DFT-r2SCAN run on CaO3Se in P21 finished: volume per atom = 17 Å3/atom
DFT-r2SCAN run on Ni2PdRh in I4/mmm finished: plasma frequency ωp = 6.18 eV, root mean square (RMS) electron velocity on the Fermi surface = 4.19 ×10⁵ m/s, figure of merit ρ0λ = 6.51 ×10⁻¹⁶ Ω m², minimum plasma frequency = 5.75 eV, largest principal plasma frequency = 6.38 eV, best-axis ρλ = 5.94 ×10⁻¹⁶ Ω m²
DFT-r2SCAN run on Ba2Ag6Ga3 in P-62m finished: ρλ along the worst axis = 19.7 ×10⁻¹⁶ Ω m²
r²SCAN+rVV10 run on AgPd2Te6 in C2/m finished: real part of the dielectric function at 633 nm = -4.6, imaginary part of the dielectric function at 633 nm = 16